Simulation summary

r²SCAN+rVV10 gives In<sub>2</sub>Sc<sub>4</sub>O<sub>9</sub> [P-1, #2] a total magnetic moment per atom of 0.00 μ_B/atom.
r²SCAN predicts that NbCu<sub>2</sub>KSe<sub>4</sub> [Ama2, #40] has a total magnetic moment per atom of 0.00 μ_B/atom.
Measurements on MgF2 (P42/mnm) find a band gap of 12.0 eV. DD-r²SCANH gives rutile MgF2 [P42/mnm] a calculated bandgap of 13.74 eV.
r²SCAN with independent particles and HSE06's gap gives BiOF [Pbcm, #57] an Abbe number of 29.1, a polarization-dependent absorption edge shift of 0.94 eV, an ion-clamped dielectric constant within the independent-particle approximation (IPA) of 4.46, a maximum theoretical power conversion efficiency (PCE) of a solar absorber layer 500 nm thick of 0.0 % and a linear absorption coefficient at a wavelength of 589 nm of 0.00 per μm.
r²SCAN's bands fitted to HSE06's (with spin-orbit coupling) gives NaGaTe2 [I4/mcm, tetragonal] a band-gap energy of the bands employed, from HSE06 with spin-orbit coupling (SOC) of 0.76 eV.
r²SCAN gives In<sub>3</sub>CuSr<sub>2</sub> [Cm, #8] a spin polarization P of the electric current (P < 0 for minority spin) of 0.00 %, a minimum plasma energy ħω_p over all directions of 2.75 eV, a largest principal value of the plasma frequency tensor of 4.09 eV, a ρλ product of 21.9 10⁻¹⁶ Ω m², a product of bulk resistivity and mean free path along the most favourable axis of 16.2 10⁻¹⁶ Ω m² and a ρλ figure of merit along the least favorable axis of 28.2 10⁻¹⁶ Ω m².
PBEsol, for the best-conducting or the mean polarisation gives Al<sub>5</sub>ZnO<sub>8</sub> [F-43m, #216] (wavelength: 633, thickness: 10) an energy of the lowest-lying plasmon mode for the most conducting or the mean polarization of 1.57 eV.
r²SCAN+rVV10 predicts that K<sub>3</sub>SbS<sub>4</sub>(010) [Cmc2<sub>1</sub>, #36] has a VBM depth below vacuum of 4.46 eV.
vdW-DF3-opt2 predicts that HgPt<sub>2</sub>Po<sub>3</sub> [P-3m1, #164] has a total magnetic moment per atom of 0.00 μ_B/atom.
r²SCAN gives Ti6Ga2O [Fm-3m] a mass per unit volume of 5.55 g/cm^3, an E<sub>hull</sub> (compound itself excluded from the hull) of 27 meV per atom and an E<sub>coh</sub> per atom of 5.01 eV atom⁻¹.
PBEsol gives Y<sub>4</sub>N<sub>3</sub> [R-3m, #166] a resistivity of a square wire of width 8 nm at 300 K of 36.0 μΩ-cm.
r²SCAN+rVV10 gives CuAu-I ordered GaInAs<sub>2</sub> [P-4m2, #115] a shear modulus of elasticity of 36 GPa and a modulus of elasticity in tension of 92 GPa.
r²SCAN+rVV10 predicts that zircon-type VYO<sub>4</sub> has a total magnetic moment per atom of 0.00 μ_B/atom.
In the lab, ScN (Fm-3m) shows a formation enthalpy of -75 kcal/mol (298 K). r²SCAN predicts that cubic ScN has a formation energy per atom of -2.18 eV atom⁻¹.
r²SCAN+rVV10 gives ZnCd<sub>4</sub>S<sub>5</sub> [R3m, #160] a formation energy per atom of -0.81 eV atom⁻¹.
r²SCAN predicts that GaNb<sub>3</sub>N [Cmcm, #63] has a relative spread of the superconducting gap over the Fermi surface (r2SCAN, with any SOC correction) of 37 %, an intrinsic London penetration depth from r²SCAN, with any correction for spin-orbit coupling of 66 nm, a r2SCAN superconducting coherence length in the clean limit, including any spin-orbit correction of 115 nm, a product λ⟨ω²⟩ of EPC constant and mean square phonon frequency in r2SCAN, with any SOC correction of 512 meV² and an Allen-Dynes logarithmic average frequency ω<sub>ln</sub> (r2SCAN, any SOC correction included) of 21.3 meV.